Computed values

According to r²SCAN, the Ga2Co3Er(0001) surface [#191] has a specific surface energy of 1.82 J m-2. At the r²SCAN level, the CuNaS2(100) surface [#58] shows a specific surface energy of 0.36 J m-2. At the r²SCAN level, the Sn2MnLu2(31-3) surface [#12] shows a specific surface energy of 1.05 J m-2. At the r²SCAN level, the (11-22) surface of MgTa2N3 [P63/mcm] shows a specific surface energy of 2.47 J m-2. According to r2SCAN+U, the GaFeMgO4(110) surface [#91] (remark: may be polar) has a specific surface energy of 1.88 J m-2. According to r²SCAN, the (100) surface of TiFeNi14 [P4/mmm] has a specific surface energy of 2.51 J m-2. According to r²SCAN, the (013) surface of Mn13Fe3 [Amm2] has a specific surface energy of 1.88 J m-2. At the r²SCAN level, the Rh13Ni3(100) surface [#38] shows a specific surface energy of 2.57 J m-2. At the r²SCAN level, the OsCe3Si(011) surface [#69] shows a specific surface energy of 1.09 J m-2. According to r²SCAN, the (105) surface of Co2Sc2O3Se2 [Immm] has a specific surface energy of 0.66 J m-2. At the r²SCAN level, the (100) face of NaPF6 (sodium hexafluorophosphate) [#225] shows a specific surface energy of 0.13 J m-2. According to r²SCAN, the V8N(111) surface [#136] has a specific surface energy of 2.98 J m-2. At the r²SCAN level, the Ga2GeTe(211) surface [#122] shows a specific surface energy of 0.64 J m-2. According to r²SCAN, the (001) surface of Mn2Pd3 [Cmcm] has a specific surface energy of 1.71 J m-2. According to r²SCAN, the (001) surface of chalcopyrite BeSnAs2 [I-42d] has a specific surface energy of 0.93 J m-2. At the r2SCAN+rVV10 level, the Cu6I5Br(10-19) surface [#156] (remark: perhaps lowered by a distortion) shows a specific surface energy of 0.20 J m-2. At the r2SCAN+U level, the Ni4MgO8(0001) surface [#166] shows a specific surface energy of 1.10 J m-2. At the r2SCAN+rVV10 level, the (112) surface of TiVP [Pnma] shows a specific surface energy of 2.61 J m-2. At the r²SCAN level, the (110) face of CuBC4N4 (copper(I) tetracyanoborate) [#215] shows a specific surface energy of 0.29 J m-2. At the r²SCAN level, the (11-23) face of Ga2S3 (gallium(III) sulfide) [#167] shows a specific surface energy of 0.30 J m-2. According to r²SCAN, the Sn3ZnRb(021) surface [#63] has a specific surface energy of 0.41 J m-2. At the r²SCAN level, the Al4FeMn3(211) surface [#139] shows a specific surface energy of 1.92 J m-2. At the r2SCAN+rVV10 level, the MnBaC(001) surface [#129] shows a specific surface energy of 0.50 J m-2. According to r²SCAN, the (10-11) surface of GdMg5Sb4 [P-3m1] (remark: perhaps lowered by a distortion) has a specific surface energy of 0.54 J m-2. At the r²SCAN level, the Mo3Si4(107) surface [#139] shows a specific surface energy of 1.64 J m-2. According to r²SCAN, the NiVTa(213) surface [#38] (nonmagnetic calculation) has a specific surface energy of 2.88 J m-2. According to r²SCAN, the GaNi2Lu6(101) surface [#71] (nonmagnetic calculation) has a specific surface energy of 1.31 J m-2. According to r²SCAN, the In2TaTi3N2(10-11) surface [#156] has a specific surface energy of 1.63 J m-2. According to r²SCAN, the CaAs2(110) surface [#33] has a specific surface energy of 0.31 J m-2. According to r²SCAN, the (40-1) surface of Ba8Sb4O17 [Cm] has a specific surface energy of 0.63 J m-2. At the r²SCAN level, the (101) surface of CuHg2AlS4 [I-4] (remark: perhaps lowered by a distortion) shows a specific surface energy of 0.48 J m-2. According to r2SCAN+rVV10, the (010) surface of InAsS3 [Cm] has a specific surface energy of 0.52 J m-2.